DFT-r2SCAN run on MgZnSeS (R3m) finished: shortest Zn–S bond length = 2.34 angstrom, shortest Mg–S bond length = 2.44 angstrom, shortest Zn–Se bond length = 2.46 angstrom
DFT-r2SCAN run on TaSbO5 (C2/c) finished: shortest Ta–O bond length = 1.90 angstrom, shortest Sb–O bond length = 1.93 angstrom
DFT-r2SCAN run on CsVP2S7 (C2) finished: shortest P–S bond length = 2.01 angstrom, shortest V–S bond length = 2.42 angstrom, shortest Cs–S bond length = 3.62 angstrom
DFT-r2SCAN run on BiIrO4 (P21/c) finished: shortest Ir–O bond length = 1.92 angstrom, shortest Bi–O bond length = 2.28 angstrom
DFT-r2SCAN run on Ca5V3O12F (P-1) finished: shortest V–O bond length = 1.69 angstrom, shortest Ca–F bond length = 2.32 angstrom, shortest Ca–O bond length = 2.32 angstrom
r2SCAN+rVV10 run on TlScTe2 (R-3m) finished: shortest Sc–Te bond length = 2.94 angstrom, shortest Tl–Te bond length = 3.41 angstrom
r2SCAN+U+rVV10 run on vivianite (Fe3(PO4)2·8H2O) finished: shortest H–O bond length = 0.98 angstrom, shortest P–O bond length = 1.53 angstrom, shortest Fe–O bond length = 2.03 angstrom
DFT-r2SCAN run on protoenstatite (MgSiO3) finished: shortest Si–O bond length = 1.59 angstrom, shortest Mg–O bond length = 2.01 angstrom